aqueous species Ru(NH3)6³⁺, octahedral, doublet
functional: B3LYP-D4/C-PCM with 12 explicit outer waters
mean Ru–N(ammine) distance: 2.117 Å
total number of HBs donated to the outer solvating waters: 11
number of hydrogen bonds accepted from outer-sphere water molecules: 0.00